PBEsol on HSE06 geometries predicts that a substitutional Ni impurity at the Si site in 4H-SiC (space group P6_3mc) (4H polytype, charge +1, spin 1/2, on the hexagonal site of Si, about Cs symmetry, nucleus: C with 4 Si at 1.88 to 1.89 Å, 4.75 Å from the atom with the most spin) has a ¹³C isotropic hyperfine parameter a_iso of 7.55 MHz, a ¹³C anisotropic hyperfine parameter b (A∥ = a + 2b) of 2.41 MHz and a Voronoi spin population of the atom of 0.022 electrons.